Calculated properties

According to the study of adsorption in the RPA (on RPBE's orbitals and structures), a (110)-oriented AuPdCa2 surface (space group Fm-3m) (sites: 2) has a random-phase approximation (RPA) energy of atop-bound H minus that at its lowest-energy alternative site of 0.19 eV and a RPA energy of CO bound to a single surface atom minus that at its lowest-energy other site of 0.00 eV.
According to the study of adsorption in the RPA (on RPBE's orbitals and structures), the (112) surface of ThCr2Si2-type SrPd2Sb2 (space group I4/mmm) (sites: 2) has a random-phase approximation (RPA) energy of atop-bound H minus that at its lowest-energy alternative site of 0.10 eV.